First-principles data

NiSi (nickel monosilicide) (space group Pnma), zinc substituting for nickel by RPBE (remark: not checked against measurements) -> formation energy relative to the most stable Zn site in the extreme Ni-rich limit, where a native defect has zero formation energy 2.78 eV, formation energy relative to the most stable Zn site in the extreme Si-rich limit, where a native defect has zero formation energy 0.00 eV, relative formation energy of Zn (most stable site = 0) at chemical potentials midway between the two limits 0.91 eV